Computed values

Calculations on the band of the symmetric Si-C stretch of CH3 bonded to Si (one mode per cell) at the reacting site after the step O-H* + O-SiMe2(NMe2)* → (O)2SiMe2* + HNMe2 (earlier: SiMe2(NMe2)2 binds at O-H and loses NMe2 as HNMe2) on hydroxylated α-Al2O3(0001) with a bridging OH density of 15.3 nm⁻² (1.4 nm² cell) with DFT-PBEsol (remark: the product may have lower forms) yield an average length of the bonds undergoing the stretching vibration of 1.882 Å.

With r2SCAN+rVV10, we obtain for the band of the Hf-N stretch of NH2 bonded to Hf and N (one mode per cell) at the reacting site after the step O-HfCl3* + N2H4 → O-HfCl2(NHNH2)* + HCl (earlier: HfCl4 binds at O-H and loses Cl as HCl) on (101)-oriented alpha-cristobalite SiO2 with 4.9 Q3 Si-OH surface sites per nm² (1.6 nm² cell) (remark: the product may have lower forms) an average length of the bonds undergoing the stretching vibration of 2.276 Å and a Cartesian spring constant between the bonded atoms along the internuclear axis of 6.0 eV/Å².

Calculations on the band of the C-H stretch of CH3 bonded to Ru and Si (the higher in wavenumber of 2 such; 2 modes per cell) at the reacting site before the step SiMe3* → SiMe2* + Me* (earlier: SiMe3(NMe2) dissociates at its bond to NMe2) on Ru(0001) (clean) (1.0 nm² cell) with rev-vdW-DF2 yield an average length of the bonds undergoing the stretching vibration of 1.103 Å.

Calculations on the band of the O-H stretch of weakly hydrogen-bonded OH bonded to Ga (one mode per cell) at the reacting site before the step O-H* + Si(OEt)4 → O-Si(OEt)3* + EtOH on amorphous InGaZnO4 with 6.9 OH per nm² (1.2 nm² cell) with rev-vdW-DF2 (remark: one small patch, and a learned potential made the glass) yield an average length of the bonds undergoing the stretching vibration of 0.974 Å.

Calculations on the band of the symmetric C-H stretch of CH3 bonded to N (the higher in wavenumber of 2 such; 3 modes per cell) at the reacting site after the step N-H* + Hf(NMe2)4 → N-Hf(NMe2)3* + HNMe2 on β-Si3N4(10-10) with 4.5 NH2 and 4.5 NH per nm² (1.3 nm² cell) with DFT-PBEsol (remark: the product may have lower forms) yield an average length of the bonds undergoing the stretching vibration of 1.113 Å.

Calculations on the band of the O-H stretch of hydrogen-bonded OH bonded to Hf and two La (one mode per cell) at the reacting site after the step O-H* + HfCl4 → O-HfCl3* + HCl on hydroxylated hexagonal La2O3(0001) surface with 10.0 OH/nm² (1.2 nm² cell) with r2SCAN+rVV10 (remark: one of several forms of this termination; the product may have lower forms) yield an average length of the bonds undergoing the stretching vibration of 0.972 Å, a Cartesian spring constant between the bonded atoms along the internuclear axis of 44.5 eV/Å² and a H-bond length d(H···O) of 2.10 Å.

Calculations on the band of the C-N stretch of N bonded to C and Mo (mixed with the rock of CH3 bonded to C; skeletal bend at C bonded to three C and N; the 2nd highest in wavenumber of 3 such; one mode per cell) at the reacting site after the step Si-H* + Mo(NtBu)2(NMe2)2 → Si-Mo(NtBu)2(NMe2)* + HNMe2 on Si(100)-(2×1), with one H on each dimer atom (1.2 nm² cell) with DFT-PBEsol (remark: the product may have lower forms) yield an average length of the bonds undergoing the stretching vibration of 1.444 Å.

Calculations on the band of the N-C stretch of CH2 bonded to two Mo and N (mixed with the N-C stretch of CH3 bonded to N; one mode per cell) at the reacting site after the step NMe2* → MeN=CH2* + H* (earlier: NMe2 is adsorbed alone) on Mo(110) (clean) (1.1 nm² cell) with DFT-PBEsol (remark: the product may have lower forms) yield an average length of the bonds undergoing the stretching vibration of 1.439 Å.

With DFT-PBEsol, we obtain for the band of the Rh-C stretch of CH2 bonded to C and Rh (one mode per cell) at the reacting site after the step ZnEt2 → ZnEt* + Et* on Rh(111) (clean) (1.0 nm² cell) (remark: the product may have lower forms) an average length of the bonds undergoing the stretching vibration of 2.075 Å.

With r2SCAN+rVV10, we obtain for the band of the antisymmetric C-H stretch of CH3 bonded to N (the lower in wavenumber of 2 such; 9 modes per cell) at the reacting site after the step Ge-H* + Hf(NMe2)4 → Ge-Hf(NMe2)3* + HNMe2 on hydrogen-terminated germanium (111) with one hydrogen atom on every surface atom (1.2 nm² cell) (remark: the product may have lower forms) an average length of the bonds undergoing the stretching vibration of 1.100 Å and a Cartesian spring constant between the bonded atoms along the internuclear axis of 27.8 eV/Å².

Calculations on the band of the O-H stretch of hydrogen-bonded OH bonded to Al (one mode per cell) at the reacting site after the step O-H* + SiMe3(NMe2) → O-SiMe3* + HNMe2 on AlN(10-10) with OH and H coadsorbed one per site on all first-layer Al and N atoms respectively (0.9 nm² cell) with rev-vdW-DF2 (remark: the product may have lower forms) yield an average length of the bonds undergoing the stretching vibration of 0.979 Å.

With rev-vdW-DF2, we obtain for the band of the O-H stretch of hydrogen-bonded OH bonded to two Hf (one mode per cell) at the reacting site after the step OH* + MeSO3H → O3SMe* + H2O on hydroxylated monoclinic HfO2(-111) with terminal and bridging OH densities of 2.3 and 2.3 nm⁻² respectively (1.3 nm² cell) (remark: the product may have lower forms) an average length of the bonds undergoing the stretching vibration of 0.978 Å.

Calculations on the band of the C-C stretch of C bonded to three C and Ru (mixed with the antisymmetric deformation of CH3 bonded to C; one mode per cell) at the reacting site after the step Ru(dmbd)(CO)3 → Ru(dmbd)(CO)2* + CO* (dmbd = 2,3-dimethylbutadiene) on bare W(110) (1.1 nm² cell) with r2SCAN+rVV10 (remark: the product may have lower forms) yield an average length of the bonds undergoing the stretching vibration of 1.435 Å, a Cartesian spring constant between the bonded atoms along the internuclear axis of 25.4 eV/Å² and a contribution of the assigned motion to the band of 36 %.

With r2SCAN+rVV10, we obtain for the band of the symmetric C-H stretch of CH3 bonded to Si (the lower in wavenumber of 2 such; one mode per cell) at the reacting site after the step SiMe3(NMe2) → SiMe3* + NMe2* on uncovered GaN(10-10) (1.0 nm² cell) (remark: the product may have lower forms) an average length of the bonds undergoing the stretching vibration of 1.100 Å and a Cartesian spring constant between the bonded atoms along the internuclear axis of 28.5 eV/Å².

Calculations on the band of the antisymmetric C-H stretch of CH3 bonded to Pt (4 modes per cell) at the reacting site after the step Pt(MeCp)Me3 → Pt(MeCp)Me2* + Me* on Ir(111) (clean) (1.0 nm² cell) with DFT-PBEsol (remark: other bonds also changed, which the equation doesn't show; the product may have lower forms) yield an average length of the bonds undergoing the stretching vibration of 1.102 Å.